Relaxed structures from a DFT study of these cases:
- C on O's site with added H near the interface of amorphous HfO2 on amorphous InGa3Zn2O8
- C on O's site near the interface of amorphous HfO2 on amorphous InGa3Zn2O8

They can include metastable forms and reference structures, such as a clean host or a free molecule. Learned potentials proposed many of the starting structures, and made any amorphous part.

A periodic cell (CGa30Hf40In10O159Zn20), relaxed in HSE06:
260
Lattice="11 0 0 0 11 0 0 0 25.96" pbc="T T T"
Ga 0.893 4.859 0.173
O 0.654 1.322 0.419
Ga 1.85 9.326 0.595
O 4.551 5.737 0.692
O 0.648 7.953 0.732
O 4.362 10.976 0.677
O 10.274 5.837 0.921
O 3.516 8.456 0.921
Zn 4.788 1.898 1.004
In 9.779 2.427 1.153
O 7.694 9.953 1.315
Zn 7.3 0.853 1.718
O 1.859 5.491 1.664
O 7.248 5.866 1.688
Zn 7.125 7.965 1.842
In 9.765 9.835 1.912
O 1.006 10.314 1.956
O 6.251 2.615 2.146
Zn 5.778 4.579 2.109
Ga 4.548 9.78 2.13
Ga 1.423 1.268 2.171
O 3.173 2.014 2.185
Ga 0.538 6.763 2.247
O 0.611 3.002 2.433
O 9.101 7.815 2.377
O 9.349 0.858 2.534
In 3.499 6.767 2.469
O 8.915 3.71 2.581
Ga 8.93 5.587 2.571
Zn 2.667 3.838 2.701
O 5.266 8.081 2.881
O 5.808 0.056 3.031
O 1.741 7.85 3.126
O 4.276 4.93 3.348
O 10.637 5.772 3.53
O 3.341 10.184 3.453
Zn 4.085 1.014 3.725
Zn 7.579 2.849 3.667
Ga 1.52 9.644 3.761
Ga 0.23 4.069 3.924
O 1.202 0.738 4.084
O 10.314 9.662 4.054
O 8.233 6.064 4.311
Ga 6.803 10.675 4.514
In 10.127 0.825 4.584
O 1.97 4.302 4.553
In 9.1 7.956 4.557
Ga 5.497 7.878 4.742
O 7.148 8.902 4.679
O 3.541 6.907 4.883
O 8.065 1.012 4.992
O 10.348 2.997 5.115
O 6.607 3.649 5.056
Ga 3.536 5.059 5.172
O 3.736 1.992 5.278
Ga 7.311 5.204 5.627
O 1.642 9.262 5.601
O 5.993 6.466 5.762
O 5.925 0.255 6.01
In 1.958 1.267 6.026
Zn 5.145 2.905 6.193
Ga 2.819 8.014 6.155
O 4.629 8.705 6.34
O 9.797 7.896 6.506
O 10.902 0.387 6.603
Zn 0.036 9.368 6.712
Ga 7.499 1.101 6.849
O 4.136 4.537 6.844
Ga 10.586 3.461 6.888
Ga 4.801 10.377 7.139
O 8.075 5.184 7.322
O 3.084 0.008 7.362
O 1.208 2.686 7.352
O 10.678 5.194 7.411
Zn 5.802 7.287 7.451
O 6.427 2.393 7.562
O 9.258 2.411 7.676
Ga 9.219 6.625 7.725
O 2.149 7.416 7.747
O 8.456 10.783 7.778
Ga 10.005 0.743 8.293
O 7.507 7.69 8.293
Zn 1.02 5.927 8.473
O 5.886 10.438 8.597
O 0.468 9.852 8.671
In 7.808 3.602 8.836
Ga 4.374 4.68 8.765
O 4.693 6.715 8.908
Ga 7.539 9.47 8.885
Ga 2.27 10.319 8.875
Zn 2.087 2.555 8.978
Zn 5.644 1.515 9.247
O 4.019 2.863 9.203
O 10.274 6.938 9.341
Ga 3.01 7.423 9.446
O 6.136 4.685 9.518
O 3.602 9.214 9.506
O 2.614 5.47 9.65
O 7.491 1.746 9.798
O 2.149 0.728 9.987
Ga 10.794 8.746 10.026
O 9.016 9.361 10.105
O 10.152 1.158 10.159
In 6.375 6.638 10.273
O 1.485 7.891 10.544
O 8.963 4.235 10.629
O 6.479 8.904 10.567
Ga 4.888 9.9 10.732
O 1.615 3.083 10.784
O 5.034 0.707 10.918
Ga 9.745 6.051 10.976
Ga 8.437 0.953 11.079
Zn 0.785 0.392 11.279
In 3.511 2.009 11.293
O 8.163 6.904 11.265
Ga 2.219 4.813 11.44
O 0.285 5.103 11.452
In 10.623 3.079 11.595
Ga 8.034 8.807 11.708
O 3.848 3.984 11.933
O 0.17 9.619 11.864
O 5.147 6.578 11.962
Zn 7.794 3.886 12.254
O 8.313 10.598 12.32
Ga 1.132 8.001 12.402
O 4.33 9.296 12.368
O 7.902 1.975 12.547
O 10.462 7.114 12.674
O 10.933 1.389 12.795
Ga 5.078 4.993 12.829
O 2.14 6.308 12.837
O 2.681 0.88 12.857
Zn 5.587 8.055 13.18
O 1.318 3.656 13.412
O 9.651 4.116 13.423
O 7.451 8.466 13.43
Zn 10.137 10.562 13.35
Hf 0.244 5.402 13.638
Zn 3.239 10.141 13.61
C 6.699 4.469 13.796
O 1.844 8.571 14.087
Hf 7.41 0.881 14.181
Hf 1.548 1.859 14.178
O 7.269 5.697 14.32
Zn 8.475 7.269 14.417
O 4.093 5.229 14.559
Hf 3.02 6.938 14.775
O 5.695 1.922 14.877
O 8.919 10.782 14.93
O 0.514 0.038 15.005
O 4.812 7.924 14.991
O 9.824 5.999 15.125
Hf 8.496 4.291 15.197
O 6.065 10.516 15.212
O 8.488 2.221 15.317
O 3.231 2.383 15.399
Hf 5.154 3.776 15.444
O 1.396 5.748 15.355
O 3.063 10.564 15.495
O 0.604 2.414 15.986
Hf 9.997 1.073 16.131
Hf 4.607 0.654 16.213
Hf 1.33 9.539 16.229
Hf 6.076 8.847 16.348
O 7.757 7.657 16.366
O 6.79 4.488 16.584
O 2.589 7.838 16.596
O 10.771 7.994 16.674
Hf 0.047 5.965 16.828
O 9.748 4.366 16.999
Hf 2.236 2.926 17.176
O 4.233 3.841 17.297
O 10.317 10.44 17.366
O 4.795 9.883 17.588
O 6.001 1.321 17.65
O 5.34 7.367 17.707
Hf 9.091 8.624 17.733
O 3.492 1.493 17.88
O 1.462 4.647 17.917
Hf 6.744 6.002 17.914
O 7.469 9.828 17.884
O 9.527 1.776 17.993
O 2.084 10.052 17.974
Hf 3.486 8.251 18.396
O 1.122 1.968 18.666
Hf 5.249 2.87 18.835
Hf 10.393 3.496 18.82
O 8.3 6.937 18.782
O 10.712 5.928 18.896
O 1.6 7.728 19.191
Hf 6.515 0.115 19.295
Hf 10.098 0.278 19.301
O 5.935 4.877 19.288
Hf 2.709 0.458 19.437
O 3.632 6.36 19.482
O 10.055 8.978 19.485
O 8.82 4.35 19.828
Hf 1.652 5.763 19.834
O 6.953 2.204 19.853
O 4.709 1.004 20.037
O 3.454 9.536 20.084
O 8.347 10.921 20.244
O 0.829 10.867 20.298
O 4.15 3.44 20.426
O 0.646 4.011 20.446
Hf 9.415 6.239 20.435
O 9.966 2.018 20.48
Hf 0.812 8.844 20.653
O 6.203 9.745 20.918
Hf 4.615 5.346 21.068
O 2.433 1.628 21.195
Hf 7.755 3.306 21.337
O 0.265 6.839 21.294
O 8.216 7.597 21.388
Hf 0.611 2.285 21.563
O 2.579 5.649 21.669
O 6.556 4.898 21.805
Hf 8.122 9.574 21.834
O 5.282 7.174 21.905
Hf 4.434 9.091 21.871
Hf 4.272 2.049 22.047
O 10.263 9.504 22
O 2.304 8.467 22.114
O 8.983 5.253 22.235
O 6.283 2.206 22.523
O 4.295 10.991 22.554
O 4.208 4.016 22.874
Hf 7.171 6.591 22.86
O 8.739 2.713 23.031
Hf 1.666 6.787 23.07
O 0.484 3.431 23.186
O 0.459 0.908 23.274
O 7.168 8.641 23.456
O 8.661 10.691 23.535
Hf 10.662 10.161 23.819
Hf 9.654 4.341 23.929
O 0.346 8.217 23.96
O 4.319 8.924 24.023
O 3.2 1.712 24.057
Hf 7.145 2.169 24.436
O 5.829 5.952 24.419
O 3.141 6.375 24.372
O 0.334 5.778 24.469
O 8.609 6.421 24.503
Hf 3.952 10.858 24.59
O 6.117 0.281 24.705
Hf 1.294 2.171 24.701
Hf 4.164 4.472 24.781
O 1.971 10.287 25.009
O 8.02 3.916 25.085
Hf 7.496 9.891 25.156
O 5.424 2.989 25.389
Hf 10.219 7.337 25.379
Hf 4.665 7.446 25.367
O 2.35 3.833 25.464
O 9.603 9.352 25.542
O 10.695 3.488 25.572
Zn 7.261 5.536 25.775
O 8.262 1.292 25.928
O 6.383 8.277 25.957

A periodic cell (CGa30Hf40In10O159Zn20), relaxed in HSE06:
260
Lattice="11 0 0 0 11 0 0 0 25.96" pbc="T T T"
Ga 0.9 4.854 0.167
O 0.655 1.318 0.424
Ga 1.847 9.324 0.591
O 4.545 5.731 0.702
O 0.637 7.956 0.741
O 4.354 10.976 0.682
O 10.272 5.831 0.923
O 3.512 8.451 0.923
Zn 4.778 1.896 1.003
In 9.777 2.423 1.15
O 7.681 9.948 1.308
Zn 7.293 0.845 1.711
O 1.851 5.484 1.667
O 7.237 5.857 1.674
Zn 7.107 7.955 1.831
In 9.76 9.824 1.887
O 1.012 10.312 1.956
O 6.233 2.621 2.146
Zn 5.746 4.584 2.07
Ga 4.54 9.779 2.133
Ga 1.42 1.263 2.172
O 3.168 2.014 2.197
Ga 0.53 6.754 2.248
O 0.6 2.995 2.441
O 9.082 7.806 2.36
O 9.343 0.845 2.52
In 3.492 6.766 2.466
O 8.902 3.702 2.579
Ga 8.918 5.58 2.55
Zn 2.652 3.837 2.707
O 5.255 8.078 2.89
O 5.798 0.058 3.032
O 1.734 7.838 3.13
O 4.264 4.93 3.359
O 10.617 5.769 3.532
O 3.337 10.18 3.462
Zn 4.073 1.014 3.737
Zn 7.544 2.862 3.654
Ga 1.514 9.634 3.755
Ga 0.208 4.062 3.926
O 10.31 9.646 4.029
O 1.193 0.735 4.088
O 8.195 6.058 4.285
In 9.078 7.95 4.525
Ga 6.78 10.663 4.518
In 10.113 0.808 4.551
O 1.946 4.297 4.56
O 7.129 8.893 4.692
Ga 5.474 7.876 4.755
O 3.523 6.914 4.898
O 8.054 0.986 4.985
O 10.308 2.982 5.101
O 6.609 3.597 5.11
Ga 3.511 5.065 5.171
O 3.72 1.981 5.301
Ga 7.273 5.199 5.593
O 1.641 9.267 5.598
O 5.962 6.456 5.771
O 5.907 0.253 6.017
In 1.939 1.253 6.032
Zn 5.109 2.907 6.236
Ga 2.809 8.021 6.173
O 4.616 8.703 6.365
O 9.788 7.881 6.466
O 10.86 0.341 6.57
Zn 0.038 9.329 6.695
Ga 7.492 1.112 6.821
O 4.101 4.547 6.849
Ga 10.51 3.429 6.876
Ga 4.786 10.382 7.158
O 8.054 5.18 7.278
O 1.114 2.634 7.357
O 10.63 5.159 7.407
O 3.059 10.997 7.376
Zn 5.755 7.246 7.478
O 6.396 2.346 7.621
O 9.163 2.353 7.644
Ga 9.181 6.63 7.677
O 2.089 7.435 7.753
O 8.381 10.789 7.824
Ga 9.992 0.67 8.238
O 7.498 7.678 8.254
Zn 0.986 5.909 8.433
O 5.857 10.433 8.626
O 0.405 9.862 8.682
In 7.761 3.644 8.774
Ga 4.295 4.724 8.785
O 4.614 6.728 8.935
Ga 7.484 9.436 8.881
Ga 2.228 10.341 8.892
Zn 1.958 2.642 9.006
O 3.907 2.917 9.188
Zn 5.565 1.591 9.268
O 10.228 6.954 9.287
O 6.092 4.735 9.461
Ga 2.922 7.43 9.477
O 3.518 9.215 9.553
O 2.51 5.496 9.678
O 2.046 0.774 9.967
Ga 10.727 8.739 10.043
O 9.988 1.084 10.08
O 7.223 2.164 10.211
O 8.951 9.405 10.169
In 6.348 6.627 10.311
O 8.947 4.226 10.522
O 6.408 8.819 10.512
O 1.389 7.912 10.59
Ga 4.862 9.893 10.732
O 4.886 0.703 10.82
O 1.44 3.127 10.802
Ga 9.643 5.95 10.813
Ga 8.338 0.959 11.013
Zn 0.606 0.432 11.142
In 3.411 2.037 11.269
O 8.192 6.93 11.265
Ga 2.115 4.806 11.508
O 0.158 5.213 11.558
Ga 7.921 8.889 11.708
In 10.459 3.094 11.801
O 3.816 4.023 11.848
Zn 7.475 3.573 11.932
O 0.107 9.658 11.879
O 5.169 6.586 12.011
O 7.63 10.734 12.183
O 4.383 9.299 12.392
O 8.537 2 12.54
Ga 1.118 8.044 12.466
O 0.153 1.366 12.796
Ga 5.054 4.971 12.811
O 2.14 6.364 12.851
O 2.885 0.97 12.966
O 10.496 7.261 13.018
Zn 5.637 8.06 13.22
O 1.459 3.757 13.37
O 7.517 8.472 13.442
Zn 10.454 10.557 13.479
O 9.821 4.065 13.595
C 6.748 4.367 13.645
Zn 3.338 10.19 13.644
Hf 0.266 5.469 13.717
O 7.443 5.572 14.047
Hf 7.496 0.842 14.087
Zn 8.689 7.188 14.111
O 1.92 8.631 14.11
Hf 1.658 1.964 14.156
O 4.133 5.235 14.547
O 5.766 1.908 14.798
Hf 3.072 6.962 14.78
O 9.051 10.792 14.774
O 4.876 7.925 15.016
O 0.653 0.063 15.051
Hf 8.54 4.246 15.179
O 9.819 5.976 15.218
O 6.209 10.531 15.245
O 8.529 2.173 15.331
O 3.332 2.419 15.406
Hf 5.206 3.767 15.399
O 1.452 5.781 15.4
O 3.2 10.531 15.549
O 0.685 2.443 15.97
Hf 10.078 1.092 16.115
Hf 4.709 0.68 16.197
Hf 1.408 9.528 16.247
O 7.755 7.613 16.407
Hf 6.147 8.852 16.377
O 6.823 4.564 16.486
O 2.677 7.853 16.609
O 10.85 7.978 16.696
Hf 0.078 5.941 16.863
O 9.795 4.316 17.027
Hf 2.312 2.95 17.18
O 4.313 3.854 17.274
O 10.351 10.427 17.323
O 6.074 1.36 17.634
O 5.376 7.39 17.739
Hf 9.14 8.583 17.706
O 4.928 9.932 17.688
O 3.56 1.502 17.863
O 1.53 4.66 17.937
Hf 6.789 6.027 17.881
O 7.562 9.837 17.858
O 9.596 1.752 17.979
O 2.149 10.048 17.988
Hf 3.534 8.254 18.426
O 1.208 1.987 18.657
Hf 5.294 2.879 18.833
Hf 10.431 3.47 18.834
O 8.348 6.918 18.793
O 10.746 5.908 18.918
Hf 6.505 0.075 19.247
O 1.637 7.717 19.194
Hf 10.092 0.232 19.285
O 5.991 4.87 19.261
Hf 2.736 0.48 19.418
O 3.67 6.361 19.491
O 10.092 8.972 19.465
Hf 1.683 5.752 19.844
O 6.974 2.191 19.862
O 8.867 4.328 19.857
O 4.73 1.001 20.032
O 3.452 9.536 20.111
O 8.34 10.897 20.227
O 0.844 10.868 20.269
O 4.171 3.442 20.413
Hf 9.441 6.227 20.448
O 10.003 1.98 20.463
O 0.683 3.992 20.461
Hf 0.853 8.851 20.643
O 6.206 9.723 20.901
Hf 4.644 5.343 21.059
O 2.454 1.611 21.202
Hf 7.765 3.294 21.332
O 0.29 6.838 21.297
O 8.234 7.593 21.39
Hf 0.63 2.26 21.564
O 2.61 5.651 21.677
O 6.576 4.894 21.801
Hf 8.124 9.57 21.819
O 5.295 7.167 21.912
Hf 4.451 9.088 21.877
Hf 4.293 2.04 22.034
O 10.278 9.509 21.981
O 2.313 8.467 22.13
O 8.998 5.264 22.254
O 6.296 2.2 22.531
O 4.322 10.988 22.562
O 4.222 4.002 22.866
Hf 7.18 6.591 22.859
O 8.755 2.701 23.025
Hf 1.671 6.785 23.065
O 0.493 3.414 23.189
O 0.471 0.896 23.274
O 7.156 8.643 23.445
O 8.664 10.678 23.529
Hf 10.662 10.152 23.806
Hf 9.67 4.323 23.922
O 0.343 8.21 23.959
O 4.319 8.919 24.031
O 3.208 1.708 24.062
Hf 7.149 2.167 24.437
O 5.824 5.942 24.419
O 3.14 6.362 24.379
O 0.337 5.773 24.471
O 8.601 6.439 24.512
Hf 3.957 10.856 24.591
O 6.121 0.279 24.717
Hf 1.302 2.16 24.704
Hf 4.167 4.461 24.766
O 1.974 10.284 25.008
O 8.029 3.914 25.074
Hf 7.493 9.879 25.146
O 5.43 2.989 25.394
Hf 10.219 7.33 25.378
Hf 4.66 7.437 25.364
O 2.356 3.825 25.466
O 9.602 9.35 25.543
O 10.703 3.482 25.576
Zn 7.264 5.532 25.763
O 8.266 1.297 25.933
O 6.379 8.267 25.95

A periodic cell (CGa30Hf40In10O159Zn20, charge -1, net moment 1 μB), relaxed in HSE06:
260
Lattice="11 0 0 0 11 0 0 0 25.96" pbc="T T T"
O 6.293 8.395 0.021
Ga 0.868 4.84 0.186
O 0.632 1.327 0.372
Ga 1.817 9.334 0.562
O 4.512 5.75 0.746
O 4.291 10.986 0.659
O 0.561 8.017 0.808
O 10.275 5.827 0.949
O 3.462 8.46 0.917
Zn 4.762 1.891 0.985
In 9.73 2.441 1.086
O 7.711 9.965 1.323
Zn 7.284 0.857 1.699
O 1.834 5.5 1.672
O 7.19 5.859 1.705
Zn 7.089 7.967 1.792
In 9.784 9.822 1.831
O 1.032 10.353 1.929
Ga 1.399 1.291 2.119
O 6.222 2.619 2.14
Zn 5.715 4.58 2.097
Ga 4.508 9.776 2.091
O 3.151 2.027 2.173
Ga 0.518 6.763 2.265
O 9.05 7.792 2.33
O 0.588 3.027 2.374
O 9.355 0.868 2.462
Ga 8.902 5.609 2.528
In 3.473 6.77 2.46
O 8.9 3.723 2.55
Zn 2.63 3.842 2.694
O 5.228 8.085 2.869
O 5.771 0.058 2.973
O 1.72 7.852 3.14
O 4.23 4.916 3.37
O 10.595 5.79 3.547
O 3.34 10.176 3.457
Zn 7.557 2.862 3.63
Zn 4.045 1.014 3.704
Ga 1.51 9.662 3.719
Ga 0.169 4.066 3.871
O 10.301 9.656 3.966
O 1.181 0.764 4.051
O 8.177 6.08 4.267
In 10.099 0.807 4.491
In 9.064 7.969 4.481
Ga 6.758 10.667 4.451
O 1.898 4.28 4.55
Ga 5.461 7.898 4.72
O 7.114 8.905 4.663
O 8.029 0.996 4.906
O 3.479 6.911 4.872
O 10.269 2.972 5.032
O 6.587 3.608 5.065
Ga 3.454 5.07 5.152
O 3.685 1.982 5.267
Ga 7.225 5.22 5.537
O 1.629 9.315 5.566
O 5.914 6.469 5.733
O 5.876 0.264 5.941
In 1.907 1.264 6.008
Ga 2.778 8.044 6.117
Zn 5.066 2.931 6.171
O 4.586 8.715 6.318
O 9.769 7.905 6.421
O 10.84 0.334 6.511
Ga 7.469 1.123 6.745
Zn 0.044 9.322 6.684
Ga 10.464 3.431 6.8
O 4.066 4.561 6.817
Ga 4.752 10.403 7.085
O 7.999 5.206 7.221
O 1.047 2.632 7.329
O 10.572 5.167 7.302
O 3.039 0.027 7.364
Zn 5.683 7.246 7.444
O 6.337 2.341 7.542
O 9.104 2.34 7.53
Ga 9.135 6.65 7.612
O 2.055 7.463 7.695
O 8.35 10.78 7.73
Ga 9.959 0.67 8.148
O 7.452 7.683 8.181
Zn 0.924 5.945 8.307
O 5.831 10.426 8.546
In 7.711 3.646 8.645
O 0.426 9.841 8.638
Ga 4.225 4.721 8.753
Ga 7.458 9.44 8.81
O 4.554 6.716 8.914
Ga 2.217 10.389 8.895
Zn 1.8 2.692 9.026
O 3.792 2.929 9.123
Zn 5.565 1.525 9.168
O 10.212 6.963 9.201
O 6.031 4.699 9.423
Ga 2.853 7.448 9.435
O 3.477 9.224 9.55
O 2.383 5.53 9.597
O 2.005 0.821 9.977
O 10.023 1.015 9.965
O 7.277 2.061 10.027
Ga 10.704 8.76 10.009
O 8.916 9.439 10.103
In 6.347 6.622 10.236
O 8.842 4.242 10.373
O 6.387 8.819 10.438
O 1.346 7.918 10.593
O 4.834 0.708 10.707
Ga 9.563 5.909 10.678
Ga 4.865 9.898 10.691
O 1.225 3.21 10.785
Ga 8.408 0.907 10.903
O 8.191 6.963 11.141
Zn 0.557 0.489 11.157
In 3.411 2.105 11.16
Ga 1.932 4.907 11.424
Zn 7.396 3.447 11.576
O 3.612 4.111 11.696
O 10.995 5.348 11.663
Ga 7.886 8.932 11.655
O 0.035 9.653 11.821
O 5.27 6.517 11.986
In 10.475 3.142 12.091
O 7.537 10.811 12.085
O 8.716 2.029 12.376
O 4.461 9.32 12.372
Ga 1.123 8.113 12.486
Ga 5.027 4.835 12.613
O 2.07 6.383 12.788
O 3.08 1.143 12.948
O 0.279 1.269 12.916
C 6.322 3.487 13.192
Zn 5.691 8.029 13.188
O 7.588 8.341 13.337
O 1.246 3.777 13.38
O 10.589 7.464 13.392
Zn 10.298 10.546 13.415
Zn 3.457 10.3 13.586
O 9.609 4.295 13.727
Hf 0.183 5.561 13.848
Hf 7.346 1.223 13.935
O 2.116 8.666 14.035
Hf 1.833 2.062 14.167
O 4.227 5.226 14.335
Zn 8.989 7.698 14.476
Hf 3.141 6.893 14.634
O 8.763 10.954 14.551
O 4.904 7.844 14.952
O 5.615 1.797 15.053
O 0.136 10.412 15.164
O 8.493 2.274 15.312
Hf 5.239 3.771 15.271
O 1.596 5.73 15.311
O 6.047 10.394 15.278
O 2.959 10.89 15.387
O 3.122 2.938 15.539
O 10.012 5.954 15.602
Hf 8.8 4.269 15.652
O 6.948 5.011 15.693
O 0.662 1.863 15.817
Hf 9.884 0.842 16.047
O 8.043 7.94 16.122
Hf 1.516 9.416 16.129
Hf 4.701 0.463 16.327
Hf 6.169 8.694 16.364
O 2.662 7.648 16.571
O 10.955 8.072 16.826
O 10.973 4.023 16.969
Hf 0.612 6.145 17.036
Hf 1.839 2.959 17.198
O 5.302 3.937 17.279
O 4.69 9.675 17.499
O 9.839 10.398 17.52
O 5.454 7.131 17.615
O 8.425 4.301 17.655
O 5.99 1.098 17.767
Hf 9.063 8.471 17.813
O 3.466 1.759 17.908
O 9.53 1.84 17.851
Hf 6.742 5.509 17.889
O 2.059 10.099 17.884
O 2.138 4.826 18.002
O 7.291 9.527 18.06
Hf 3.642 8.021 18.391
O 1.008 1.739 18.662
O 8.176 6.789 18.705
Hf 10.04 3.631 18.808
Hf 5.237 2.718 18.902
O 10.735 5.734 18.881
O 1.671 7.507 19.04
Hf 10.152 0.46 19.21
Hf 2.654 0.44 19.344
Hf 6.547 10.958 19.377
O 6.131 4.622 19.587
O 10.099 8.37 19.594
O 3.831 6.36 19.655
O 6.945 2.035 19.882
Hf 1.775 5.605 19.909
O 4.634 0.891 20.05
O 3.42 9.384 20.018
O 8.848 4.481 20.217
O 0.787 10.706 20.19
O 8.461 10.779 20.165
O 0.719 3.897 20.304
O 9.86 2.073 20.448
Hf 9.434 6.444 20.423
O 4.126 3.4 20.474
Hf 0.897 8.712 20.536
O 6.208 9.764 21.037
O 2.339 1.56 21.158
Hf 4.713 5.287 21.208
Hf 7.585 3.307 21.288
O 0.386 6.741 21.29
O 8.074 7.662 21.349
Hf 0.546 2.311 21.505
O 2.645 5.571 21.751
Hf 4.39 9.028 21.85
Hf 8.179 9.598 21.856
Hf 4.178 1.978 22.034
O 5.295 7.17 22.006
O 10.308 9.43 21.988
O 6.597 4.897 22.069
O 2.298 8.411 22.103
O 9.1 5.649 22.44
O 6.19 2.148 22.525
O 4.201 10.934 22.537
O 8.657 2.822 22.948
O 4.204 3.957 22.928
Hf 7.241 6.662 22.949
O 0.442 3.465 23.128
Hf 1.642 6.75 23.071
O 0.433 0.929 23.24
O 7.256 8.686 23.53
O 8.718 10.739 23.528
Hf 10.714 10.142 23.783
Hf 9.635 4.374 23.881
O 3.158 1.686 24.042
O 0.36 8.186 23.988
O 4.283 8.902 24.016
Hf 7.086 2.201 24.4
O 3.112 6.357 24.412
O 0.318 5.774 24.509
O 5.798 5.966 24.49
Hf 3.923 10.834 24.562
O 6.078 0.296 24.683
Hf 1.257 2.183 24.657
O 8.515 6.515 24.711
Hf 4.136 4.488 24.797
O 1.917 10.262 24.959
O 8.033 3.901 25.092
Hf 7.517 9.961 25.16
O 5.412 3.006 25.408
Hf 10.207 7.34 25.399
Hf 4.646 7.454 25.368
O 10.673 3.49 25.534
O 2.328 3.818 25.472
O 9.631 9.394 25.537
Zn 7.218 5.473 25.808
O 8.203 1.274 25.885
